Computed values

[DD-PBE0 on HSE06 geometries] hexagonal GaN, N_i defect, charge +1, spin 1, about Cs symmetry, nucleus: Ga with 4 N at 1.90 to 1.96 Å, 1.96 Å from the atom with the most spin, mean of 3 alike (remark: the isotropic part lacks core polarization): isotropic ⁶⁹Ga hyperfine coupling a = 48.7 MHz, axial ⁶⁹Ga hyperfine coupling b (A∥ = a + 2b) = 11.0 MHz
[HSE06] beta-Ga2O3, V_Ga defect, charge 0, spin 1/2, on the Ga site with 4 O at a mean 1.84 Å, about C1 symmetry, nucleus: Ga with 6 O at 1.92 to 2.20 Å, 2.2 Å from the atom with the most spin (remark: this charge is never the stable one; the isotropic part lacks core polarization): isotropic ⁶⁹Ga hyperfine coupling a = -18.0 MHz, axial ⁶⁹Ga hyperfine coupling b (A∥ = a + 2b) = 0.65 MHz